tetragonal Ir5FeSc2B2 (P4/mbm, #127), neutral V_Fe center, Fe-rich regime; r²SCAN; E_form 1.80 eV
R-Nb2O5, neutral V_O center, O-rich regime; r²SCAN; E_form 4.28 eV
SrPdIn6 (P4/mmm), neutral In vacancy, In-rich; r²SCAN; E_form 0.42 eV
cubic Sc4GeSe3 (Pm-3m, #221), neutral V_Sc center, Sc-rich regime; r2SCAN+rVV10; E_form 0.81 eV